Simulation summary

At the r2SCAN+D4 level, LiTi2N3 (space group P-3m1) shows a magnetic moment of 0.0 μB/atom. According to r2SCAN, CuAuAl4 (space group I4_1/amd) has a magnetic moment of 0.0 μB/atom. At the rev-vdW-DF2 level, LuOI (space group P4/nmm) shows a magnetic moment of 0.0 μB/atom. According to r2SCAN, TlSeH (space group I4/m) has a magnetic moment of 0.0 μB/atom. According to r2SCAN, CuGePSe (space group R3m) has a magnetic moment of 0.0 μB/atom. According to r2SCAN, Mn2RhPd (space group Fm-3m) (remark: the magnetic order is undecided) has a magnetic moment of 2.3 μB/atom. According to r2SCAN, NaTaSeS (space group P3m1) has a magnetic moment of 0.0 μB/atom. According to r2SCAN, ZrRh (space group Pnma) has a magnetic moment of 0.0 μB/atom. At the r2SCAN level, Ga2O3 (space group Cc) shows a magnetic moment of 0.0 μB/atom. According to HSE06, SrCaTi2O6 (space group Ama2) has a magnetic moment of 0.0 μB/atom. According to r2SCAN, PdCu2Zn (space group P4/mmm) has a magnetic moment of 0.0 μB/atom. At the r2SCAN level, K2(NO3)I (space group R3m) shows a magnetic moment of 0.0 μB/atom. At the r2SCAN level, CsGeBr3 (space group Cmc21) shows a magnetic moment of 0.0 μB/atom. According to r2SCAN, Y2Mg2Ru (space group I4/mmm) has a magnetic moment of 0.0 μB/atom. At the r2SCAN level, Nb2C (space group P-3m1) shows a magnetic moment of 0.0 μB/atom. At the r2SCAN+rVV10 level, BaGe2I4 (space group P-3m1) shows a magnetic moment of 0.0 μB/atom. At the HSE06 level, RbTlSb2Te4 (space group R-3m) shows a magnetic moment of 0.0 μB/atom. At the r2SCAN level, Cr2S3 (space group C2/m) shows a magnetic moment of 0.0 μB/atom. At the r2SCAN+rVV10 level, Li5Ni3N3 (space group P-62m) shows a magnetic moment of 0.0 μB/atom. At the r2SCAN level, KFe2AsSe (space group Amm2) shows a magnetic moment of 0.0 μB/atom. According to r2SCAN, Li2SrSn2Te4 (space group R-3m) has a magnetic moment of 0.0 μB/atom. At the r2SCAN level, KLiBe2F6 (space group I4) shows a magnetic moment of 0.0 μB/atom. According to r2SCAN+rVV10, Ag2CrO4 (space group Fddd) has a magnetic moment of 0.0 μB/atom. At the r2SCAN level, hexagonal YGaO3 (space group P6_3cm) shows a magnetic moment of 0.0 μB/atom.